{"compound": "Sm2Ti2O7", "space_group": "Fd-3m", "method": "r²SCAN", "density [g/cc]": 6.31, "formation energy with respect to competing phases [meV atom⁻¹]": 27}
{"compound": "tetragonal cadmium sulfate", "space_group": "#88", "method": "r²SCAN", "density [g/cc]": 5.17, "cohesive energy [eV atom⁻¹]": 4.05, "experiment": "CdSO4 (Pmn21): density = 4.691 g/cm³ (293 K)"}
{"compound": "orthorhombic Rb3FeO4", "space_group": "#42", "method": "r2SCAN+U", "density [g/cc]": 3.98, "formation energy with respect to competing phases [meV atom⁻¹]": 32}
{"compound": "MgCdF4", "space_group": "P2/c", "method": "r²SCAN", "density [g/cc]": 4.67, "formation energy with respect to competing phases [meV atom⁻¹]": 29, "cohesive energy [eV atom⁻¹]": 4.19}